Computed values

* BaAu2Sn2 (space group P4/nmm), (100) surface, 9.5 Å film: DFT-PBEsol surface energy σ 0.72 J/m2
* ZnTe (zinc telluride) (space group No. 59), (001) slab, 8.6 Å thick: DFT-PBEsol surface energy σ 0.82 J/m2 [observed: ZnTe (F-43m): surface energy 0.56 J/m² ((110) face, fracture energy, fracture experiments)]
* TiV2Mn (space group No. 71), (100) slab, 5.8 Å thick: SevenNet-0 (machine-learned potential) surface energy σ 2.62 J/m2
* CsZnInP2 (space group C2/m), (010) surface, 4.2 Å film: DFT-r2SCAN surface energy σ 0.42 J/m2
* Fe2Ni3Cu (space group P4/mmm), (110) surface, 5.3 Å film: PET-OMat-S (machine-learned potential) surface energy σ 2.32 J/m2
* Fe2CoNi3 (space group Cmmm), (010) surface, 5.2 Å film: DFT-HSE06 (remark: doubtful: it includes the strain energy of another functional's geometry) surface energy σ 2.26 J/m2
* ScZrTiAl (space group No. 129), (100) slab, 8.3 Å thick: MACE-MPA-0 (machine-learned potential) surface energy σ 1.42 J/m2
* Nb5Cu (space group No. 123), (110) slab, 4.7 Å thick: DFT-PBEsol surface energy σ 2.36 J/m2
* beta-ZrSi (space group Cmcm), (100) surface, 9.3 Å film: PET-MAD-S 1.6 (machine-learned potential) surface energy σ 2.41 J/m2
* Cs2CdGeTe4 (space group I-42m), (100) surface, 13.5 Å film: DFT-PBEsol surface energy σ 0.18 J/m2
* Ag4CuAl3 (space group No. 10), (110) slab, 7.4 Å thick: DFT (LDA) (remark: doubtful: it includes the strain energy of another functional's geometry) surface energy σ 1.14 J/m2
* Ga2BN3 (space group No. 44), (100) slab, 8.8 Å thick: PET-OMat-S (machine-learned potential) surface energy σ 1.29 J/m2
* TaPt2Ni (space group No. 59), (100) slab, 4.4 Å thick: DFT-HSE06 (remark: doubtful: it includes the strain energy of another functional's geometry) surface energy σ 2.19 J/m2
* ZrTiN (space group Pmmn), (010) surface, 10.3 Å film: HISS (remark: doubtful: it includes the strain energy of another functional's geometry) surface energy σ 1.90 J/m2
* IrGa2O6 (space group No. 58), (100) slab, 9.0 Å thick: DFT-HSE06 (remark: doubtful: it includes the strain energy of another functional's geometry) surface energy σ 0.70 J/m2
* Ti2TaSi2 (space group P4/mbm), (100) surface, 10.0 Å film: DFT-r2SCAN surface energy σ 2.83 J/m2
* CsO3Br (space group No. 160), (11-20) slab, 9.7 Å thick: MS1 (remark: doubtful: it includes the strain energy of another functional's geometry) surface energy σ 0.15 J/m2
* BaMgAgGa (space group R3m), (11-20) surface, 9.4 Å film: HSE03+SOC (remark: doubtful: it includes the strain energy of another functional's geometry) surface energy σ 0.59 J/m2
* Ti4Co3 (space group P63/m), (0001) surface, 10.5 Å film: DFT-r2SCAN surface energy σ 2.34 J/m2
* Zr3SiN (space group No. 63), (100) slab, 3.4 Å thick: HSEsol (remark: doubtful: it includes the strain energy of another functional's geometry) surface energy σ 2.17 J/m2
* Li2CaGe (space group Fm-3m), (110) surface, 11.6 Å film: DFT (LDA) surface energy σ 0.93 J/m2
* Pb2SnSe3 (space group Cmmm), (010) surface, 9.1 Å film: MACE-MPA-0 (machine-learned potential) surface energy σ 0.23 J/m2
* HfMn4As2 (space group No. 136), (100) slab, 10.4 Å thick: SevenNet-l3i5 (machine-learned potential) surface energy σ 1.43 J/m2
* CsYbS2 (space group No. 166), (11-20) slab, 7.9 Å thick: SCAN+rVV10 (remark: doubtful: it includes the strain energy of another functional's geometry) surface energy σ 0.63 J/m2